Simulation summary

Task: estimate the rev-vdW-DF2 result for W(CO)$_6$ adsorbed on the bare (111) facet of Rh (associative (non-dissociative) adsorption at 1.01 nm⁻²) (remark: the same calculation in r2SCAN+rVV10 missed its lab check; at best metastable, as a reacted form is lower in r2SCAN+rVV10).
Answer: energy of adsorption, negative when adsorption is favorable -0.39 eV

Q: What does HSE06-D3//r2SCAN+rVV10 give for SiH$_3$ adsorbate on non-crystalline SiO$_2$ with an areal density of 4.1 OH groups per nm² (associative (non-dissociative) adsorption at 0.69 nm⁻²) (remark: the same calculation in r2SCAN+rVV10 missed its lab check; one small patch, and a learned potential made the glass; the surface is metastable, as it has a lower form)?
A: The energy of adsorption, negative when adsorption is favorable is -0.43 eV.

Task: estimate the RPBE-D3//r2SCAN+rVV10 result for AlCl3 on hydroxyl-covered monoclinic HfO2 (-111) with μ1-OH, bridging OH and H2O densities of 2.3, 2.3 and 2.3 nm⁻², respectively (undissociated, 0.76 molecules/nm²) (remark: not checked against measurements; counts from the monomer, though the vapour can be largely dimers; a bond of the surface opens).
Answer: energy of adsorption, negative when adsorption is favorable -2.26 eV

Q: What does HSE06-D3//r2SCAN+rVV10 give for pyrrole adsorbed on hydroxylated α-Al2O3(0001), with 15.3 bridging OH per nm² (associative (non-dissociative) adsorption at 0.73 nm⁻²) (remark: not checked against measurements)?
A: The energy of adsorption, negative when adsorption is favorable is -0.71 eV.

Q: What does ωB97M-V//r2SCAN+rVV10 give for ClF$_3$ adsorbed on hydroxylated wurtzite ZnO(10-10), with 3.0 terminal OH, 3.0 bridging OH and 3.0 H$_2$O per nm² (associative (non-dissociative) adsorption at 0.75 nm⁻²) (remark: not checked against measurements; partly dissociated, with a bond stretched by over 18%; at best metastable, as a reacted form is lower in r2SCAN+rVV10; a bond of the surface opens)?
A: The energy of adsorption, negative when adsorption is favorable is -0.77 eV.

Q: What does rev-vdW-DF2//r2SCAN+rVV10 give for tBuOH adsorbed on bare anatase TiO2(101) (associative (non-dissociative) adsorption at 0.86 nm⁻²)?
A: The energy of adsorption, negative when adsorption is favorable is -1.10 eV.

Q: What does r2SCAN+rVV10 give for InMe3 adsorbed on bare RuAl(110) (coverage 1.00 per nm², intact) (remark: this method missed its lab check; at best metastable, as a reacted form is lower in r2SCAN+rVV10)?
A: The energy of adsorption, negative when adsorption is favorable is -1.56 eV.

Q: What does r2SCAN+rVV10 give for NF$_3$ on a (2×2)-O overlayer at hcp hollows on Ru(0001), θ_O = 1/4 ML (associative (non-dissociative) adsorption at 0.99 nm⁻²) (remark: not checked against measurements; at best metastable, as a reacted form is lower in r2SCAN+rVV10)?
A: The energy of adsorption, negative when adsorption is favorable is -0.71 eV.

Task: estimate the rev-vdW-DF2//r2SCAN+rVV10 result for O2 adsorbed on a free monolayer of WS2 (coverage 0.72 per nm², intact) (remark: not checked against measurements).
Answer: energy of adsorption, negative when adsorption is favorable -0.09 eV

Task: estimate the rev-vdW-DF2 result for SiF$_2$(ads) on Mo(111) (remark: this method missed its lab check).
Answer: E$_{ad}$ (negative = bound) -3.01 eV and ΔE$_{form}$ with HF, SiH$_4$ and H$_2$ gases as the energy reference -4.10 eV

Task: estimate the ωB97M-V//r2SCAN+rVV10 result for HNMe2 adsorbed on Ge(100)-(2×1), with one H on each dimer atom (associative (non-dissociative) adsorption at 0.78 nm⁻²) (remark: not checked against measurements).
Answer: energy of adsorption, negative when adsorption is favorable -0.36 eV

Task: estimate the r2SCAN+rVV10//rev-vdW-DF2 result for atomic Cl adsorbate on the CoSi$_2$(111) surface with Si termination (remark: the same calculation in rev-vdW-DF2 missed its lab check).
Answer: E$_{ad}$ (negative = bound) -3.37 eV and E$_{form}$ using HCl gas and H$_2$ gas as references -1.10 eV

Task: estimate the rev-vdW-DF2//r2SCAN+rVV10 result for F adsorbed on Si(100)-(2×1):Br, one Br per dimer atom (adsorbate density 0.85 nm^-2) (remark: not checked against measurements; a bond of the surface opens).
Answer: energy of adsorption, negative when adsorption is favorable -3.75 eV and adsorption energy E$_{ads}$, with ½ E(F$_2$) as the adsorbate reference -2.57 eV

Task: estimate the r2SCAN+rVV10 result for SiH$_4$ adsorbed on amorphous Si$_3$N$_4$ (F: 4.3 nm⁻², NH: 4.3 nm⁻²) (associative (non-dissociative) adsorption at 0.86 nm⁻²) (remark: not checked against measurements; one small patch, and a learned potential made the glass; the surface is metastable, as it has a lower form).
Answer: energy of adsorption, negative when adsorption is favorable -0.28 eV

Q: What does ωB97M-V//r2SCAN+rVV10 give for OH adsorbed on amorphous Si2N2O with 1.7 NH2, 3.4 OH and 3.4 NH per nm² (coverage 0.85 per nm², intact) (remark: not checked against measurements; one small patch, and a learned potential made the glass; the surface is metastable, as it has a lower form; a bond of the surface opens)?
A: The energy of adsorption, negative when adsorption is favorable is -2.27 eV.

Task: estimate the rev-vdW-DF2 result for NHNH(ads) on Ir(211) (remark: this method missed its lab check).
Answer: E$_{ad}$ (negative = bound) -3.04 eV and E$_{form}$ using NH$_3$ gas and H$_2$ gas as references 0.21 eV

Task: estimate the optB88-vdW//rev-vdW-DF2 result for Al(N(CH3)2)2(CH3) adsorbed on Al-terminated Al3Ta(110) (remark: the same calculation in rev-vdW-DF2 missed its lab check).
Answer: E$_{ad}$ (negative = bound) -2.90 eV and formation energy taking Al(s), CH$_4$(g), NH$_3$(g) and H$_2$(g) as the reference states 0.72 eV

Task: estimate the rev-vdW-DF2 result for CH3NCH2 adsorbed on Hf/N-terminated HfN(100) (remark: this method missed its lab check; the program warned about an electronic state).
Answer: E$_{ad}$ (negative = bound) -1.97 eV and ΔE$_{form}$ with CH$_4$, NH$_3$ and H$_2$ gases as the energy reference 1.14 eV

Task: estimate the RPBE-D3//r2SCAN+rVV10 result for SiCl$_4$ adsorbed on single-layer MoS$_2$ without a substrate (associative (non-dissociative) adsorption at 0.72 nm⁻²) (remark: not checked against measurements).
Answer: energy of adsorption, negative when adsorption is favorable -0.42 eV

Q: What does optB88-vdW//rev-vdW-DF2 give for SiH$_3$N(C(CH$_3$)(NCH$_3$))(CH$_3$)(ads) on Ni$_2$Si(100) with Ni surface termination (δ phase, axis convention b < a < c) (remark: the same calculation in rev-vdW-DF2 missed its lab check; some starts fell apart, so it may be short-lived)?
A: The E$_{ad}$ (negative = bound) is -2.73 eV and the formation energy referenced to gas-phase CH$_4$, NH$_3$, SiH$_4$ and H$_2$ is 1.44 eV.

Q: What does optB88-vdW//rev-vdW-DF2 give for TiF4 adsorbed on Si/Ti-terminated Ti5Si3(0001) (remark: the same calculation in rev-vdW-DF2 missed its lab check; the program warned about an electronic state)?
A: The E$_{ad}$ (negative = bound) is -2.53 eV and the formation energy, ΔE$_{form}$, using solid Ti, HF gas and H$_2$ gas as references is -8.52 eV.

Task: estimate the optB88-vdW//rev-vdW-DF2 result for CO$_2$(ads) on Si-terminated MoSi$_2$(112), tetragonal phase (remark: the same calculation in rev-vdW-DF2 missed its lab check).
Answer: E$_{ad}$ (negative = bound) -0.83 eV and ΔE$_{form}$ with H$_2$O, CH$_4$ and H$_2$ gases as the energy reference 1.04 eV

Task: estimate the HSE06-D3//r2SCAN+rVV10 result for octafluorocyclobutane adsorbed on Si0.5Ge0.5(100)-(2×1), with one Cl on each dimer atom (associative (non-dissociative) adsorption at 0.82 nm⁻²) (remark: not checked against measurements; one random arrangement of the alloy).
Answer: energy of adsorption, negative when adsorption is favorable -0.19 eV

Task: estimate the vdW-DF2 result for Cu(acac)2 adsorbed on bare Cu(111) (associative (non-dissociative) adsorption at 0.67 nm⁻²) (remark: the same calculation in r2SCAN+rVV10 missed its lab check).
Answer: energy of adsorption, negative when adsorption is favorable -1.06 eV